DFT results

At the PBE level, rhombohedral TiMg in R-3m shows an E_form of 0.19 eV atom⁻¹.

At the r2SCAN level, rhombohedral LiAgO in R3m shows an E_form of -0.89 eV atom⁻¹.

According to revTPSS, orthorhombic Ta2CN in Pmmm (Pmmm-type ordering) (remark: doubtful: it includes the strain energy of another functional's geometry) has an E_form of -0.84 eV atom⁻¹.

According to PW91, TaNbP2 in Cm (remark: doubtful: it includes the strain energy of another functional's geometry) has an E_form of -0.99 eV atom⁻¹.

At the rVV10 level, trigonal HfSi3C2Ge2 in P3m1 shows an E_form of 0.18 eV atom⁻¹.

According to SCAN, SnGe2SiO8 in P2 (remark: doubtful: it includes the strain energy of another functional's geometry) has an E_form of -2.06 eV atom⁻¹.

At the LAK level, orthorhombic CsRbSnBrI5 in Imm2 (remark: doubtful: it includes the strain energy of another functional's geometry) shows an E_form of -1.26 eV atom⁻¹.

At the PBE+U level, GdCu9In2 in P4/mbm shows an E_form of -0.13 eV atom⁻¹.

According to r2SCAN+rVV10, trigonal WNbS3Se in P3m1 (remark: doubtful: it includes the strain energy of another functional's geometry) has an E_form of -0.98 eV atom⁻¹.

According to PBEsol, monoclinic AlB3N2P2 in Cm has an E_form of -0.51 eV atom⁻¹.

According to LDA, rhombohedral MnSiCl6 in R3 has an E_form of -1.31 eV atom⁻¹.

At the AM05 level, PdPtMn2 in F-43m (remark: not the ground state; doubtful: it includes the strain energy of another functional's geometry) shows an E_form of 0.06 eV atom⁻¹.